Computed values

According to r²SCAN, Si solute at the Σ11 (113)/[1-10] symmetrical tilt grain boundary of bcc Mo (1 solute atom per 0.99 nm²) (remark: only its sign was checked against measurements) has a change in ideal work of separation per segregant atom, Rice-Wang thermodynamic model, segregant at its most favourable site on either fracture surface (negative if embrittling) of -0.28 eV and a segregation-induced change in ideal work of fracture per unit area, solute at its most stable site on either fracture surface of -0.05 J/m2.
According to r²SCAN with semicore states, an O atom (bonded to 2 In, 1 Ga and 1 Zn at 1.92 to 2.20 Å) in amorphous oxide with a metal composition of In:Ga:Zn = 4:2:3 (melt-quench model no. 1, without defects) (remark: such values missed their lab check; a learned potential made the glass) has a C_Q(¹⁷O) of 2.03 MHz.
At the transition-state theory on optB88-vdW//r²SCAN+rVV10 level, Mo(CO)6 adsorbed on a full inhibitor layer of butanoic acid (bound by nPrCOOH + OH* → C4H7O2* + H2O; 4.5 per nm²) on amorphous Al2O3 with 7.2 OH per nm² (1.11 nm² cell) (remark: not checked against measurements; one patch of a glass that a learned potential made; the slab has a lower form; with estimated vibrations) shows an Arrhenius activation energy of molecular desorption at 250 °C of 0.53 eV, a log10 of the rate coefficient for molecular desorption in s⁻¹ at 150 °C of 10.1, a log10 of the rate coefficient for molecular desorption in s⁻¹ at 250 °C of 11.3 and a log10 of the rate coefficient for molecular desorption in s⁻¹ at 350 °C of 12.1.
According to LC-ωPBE-D3(BJ)/SMD//B3LYP-D4 with no outer waters, the reaction of [Fe(H₂O)₆]³⁺ with CH₃O₃S⁻ in water to give [Fe(CH₃O₃S)(H₂O)₅]²⁺ and H₂O (ligand, in any protonation state: methanesulfonate) (remark: the same calculation in ωB97M-V/SMD missed its lab check; the method's mean absolute error on like measurements is 8.8 log units) has a log10 K_assoc at T = 25 °C of 6.5.
According to r²SCAN, 4H-SiC (P63mc) doped with 3.8×10²⁰ cm⁻³ As (0.781% of the Si sublattice) (periodic neutral impurity centers of 3m symmetry, pseudo-cubic site with a first shell of 4 C, pristine r2SCAN lattice vectors, non-SOC calculation) (remark: the same calculation in HSE06 missed its lab check; another form is close in energy, and other methods may prefer it) has a calculated bandgap shift of the undoped host with the same number of added electrons and a uniform compensating background of -0.003 eV, an optical mass m_opt with the donors replaced by host atoms and jellium at the same free-electron count of 0.407 m_e and a bare free-carrier plasmon energy of the impurity-free host with the same number of added electrons in jellium of 1.13 eV.
At the optB88-vdW//r²SCAN+rVV10 level, tetrakis(ethylmethylamido)hafnium adsorbed on a full inhibitor layer of trimethoxy(propyl)silane (bound by Si(nPr)(OMe)3 + H* → SiC5H13O2* + CH4O; 2.8 per nm²), less one molecule per cell, on OH-terminated amorphous SiO₂ (4.1 OH nm⁻²) (A = 1.45 nm² per cell) (remark: not checked against measurements; crowded by its periodic images; one patch of a glass that a learned potential made; the slab has a lower form) shows an adsorption energy of the intact molecule, negative when bound of -1.64 eV.
According to r²SCAN+rVV10, one Al atom on free-standing monolayer 1H-MoS₂ with one S vacancy in the top face, under 6% biaxial tensile strain (adatom site after deposition from below) (remark: this method missed its lab check) has an out-of-plane position relative to the sheet centre plane of -3.14 angstrom.
At the B3LYP-D4/C-PCM level, the intermediate in the aqueous cleavage of the Hf-O bond of Hf(OH)3-OZr(OH)3 (a cluster model of doped or mixed HfO2) by HCl (3 further explicit waters, etchant at 1 mol/L, its parts already together, a path on which the metal first binds the new group; at this point: with the bond whole and a new group other than water on the metal) shows a Hf–O distance to the leaving group of 2.193 angstrom, a new-bond length d(Hf–Cl) of 2.578 angstrom and an angle of the new bond relative to the bond to the leaving group of 86 deg.
According to r²SCAN+rVV10, a substrate-free film of 6 cation layers cut parallel to (10-10) from a wurtzite-type AlN crystal (P63mc) (2×1 slab, coverage of 2 H₂O per 31 Å² on each face) (remark: not checked against measurements; sensitive to the arrangement of H) has a magnitude of the vacuum potential step across the slab of 0.00 eV and an ionization energy shift with respect to the bare film (referenced to the bulk band edge, average of both faces) of 0.82 eV.
According to HSE06 ΔSCF on r²SCAN geometries, an In atom (with a share of the trapped electrons; neighbours O at 2.10, 2.13, 2.17 and 2.28 Å; nearest metal In at 2.83 Å; 4.34 Å from the defect) at interstitial H (charge -1; as a hydroxyl; nearest metals In at 2.4 Å, In at 2.7 Å, In at 2.7 Å, In at 2.7 Å and In at 2.8 Å) in amorphous indium zinc oxide with an atomic In:Zn ratio of 5:1 (remark: not checked against measurements; a learned potential made the glass; it may ionize in a larger cell; metals trap two of the electrons, and in HSE06 such forms are almost never as stable as charge +1; without the cell's charged background, about 0.2 eV higher per unit of positive charge) has an In 3d XPS binding energy shift vs. the mean over In atoms in the defect-free film of -0.80 eV.
According to LDA on r²SCAN+rVV10 geometries, a shorted capacitor of wurtzite Zn0.67Mg0.33O (0001) between Al(111) electrodes (8 cation planes thick, ordered alloy with zigzag chains of the rarer cation, fcc Al strained to fit the film, single domain) (remark: the same calculation in HSE06 missed its lab check; an electrode reconstructed; an interface reacted; carriers spilled into the film in r2SCAN+rVV10, so barriers and fields reflect a pinned band edge, not the interface) has an electron barrier height for polarization directed away from the interface of -0.47 eV, a Φ_n (P pointing toward the interface) of -0.50 eV, a hole barrier Φ_h at the interface with negative bound polarization charge of 2.12 eV and a Schottky barrier for holes Φ_Bp (P toward the contact) of 2.15 eV.
At the scalar-relativistic MP2 level, an isolated neutral Cr–Ag atom pair (most stable electronic state found, E = 0 for the dissociated atoms) (remark: not checked against measurements; less sure, as one determinant describes the pair poorly) shows a pair interaction energy at an interatomic distance of 1.8 Å of 3.459 eV.